## ordered Ge0.5Si2.5N4 (Pm), (001) plane strained biaxially by -2.4%
PBE results
maximum first-shell bond length around nitrogen: 1.832 Å